{"formula": "orthorhombic ZrP2S6", "sg": "Fdd2", "case": "-2.4% equibiaxial strain in (100)", "xc": "PBEsol", "maximum distance from Zr to its first-shell neighbors [Å]": 2.558, "out-of-plane strain ε⊥ for the (100) orientation [%]": 3.307}
{"formula": "orthorhombic strontium zirconium silicide (SrZrSi2)", "sg": "Amm2", "case": "+0.5% equibiaxial strain in (001)", "xc": "PBEsol", "maximum distance from Zr to its first-shell neighbors [Å]": 2.828, "out-of-plane strain ε⊥ for the (001) orientation [%]": -0.729}
{"formula": "HfZrTiN3", "sg": "Imm2", "xc": "PBE", "maximum distance from Zr to its first-shell neighbors [Å]": 2.303}
{"formula": "orthorhombic hafnium zirconium oxide (Hf3ZrO8)", "sg": "Pmm2", "case": "+3% equibiaxial strain in (010)", "xc": "PBEsol", "maximum distance from Zr to its first-shell neighbors [Å]": 2.093, "out-of-plane strain ε⊥ for the (010) orientation [%]": -2.307}
{"formula": "triclinic hafnium zirconium tin oxide (Hf2ZrSnO8)", "sg": "P1", "case": "under uniaxial strain of +2.4% in the [001] direction", "xc": "PBEsol", "maximum distance from Zr to its first-shell neighbors [Å]": 2.363, "mean strain normal to the load axis [%]": -0.644}
{"formula": "RbLaZr2O6", "sg": "Amm2", "xc": "PBE", "maximum distance from Zr to its first-shell neighbors [Å]": 2.159}
{"formula": "monoclinic hafnium zirconium tin sulfide (HfZrSn2S8)", "sg": "C2/m", "case": "under uniaxial strain of +0.5% in the [010] direction", "xc": "r2SCAN", "maximum distance from Zr to its first-shell neighbors [Å]": 2.618, "mean strain normal to the load axis [%]": -0.117}
{"formula": "ZrSi2O6", "sg": "C2", "case": "+3.6% uniaxial strain along [010]", "xc": "PBEsol", "maximum distance from Zr to its first-shell neighbors [Å]": 1.947, "mean strain normal to the load axis [%]": 0.175}